Calculated properties

Formula  Symmetry  Theory  Result
YZn3Al  I4mm  r²SCAN  avg. Bader vol. (Y) 16.9 Å3; avg. Bader vol. (Zn) 19.7 Å3; avg. Bader vol. (Al) 14.4 Å3
Y4MgAl2  R-3m  r²SCAN  calculated energy gap 0.00 eV
tetragonal UYSi2O8  I-4m2  r2SCAN+U  electron effective mass 35.00 mₑ
tetragonal Cu3GeS4  I-42m  r²SCAN  ΔE_f -0.43 eV per atom